DFT results

compound; symmetry; system; method; remark; result
LaBr2; R3m; +1.2% biaxial strain in the (0001) plane; rVV10; doubtful: the average over energy may be far from the value at the Fermi level itself, and can even change the other way; density of states within about 0.2 eV of the Fermi level 1.541 states/eV per atom
SrC₂; #136; -; hybrid DFT (HSE06); -; calculated smallest direct gap 3.650 eV